We ran DFT-r2SCAN on the 197Au Mössbauer spectrum of Pd2Ag3Au2 (C2/m) and found that its quadrupole splitting (QS) at the Au site is -0.42 mm/s, its principal component of the electric field gradient at the gold site is -3.70 ×10²¹ V/m² and its Au-site field-gradient asymmetry parameter is 0.71.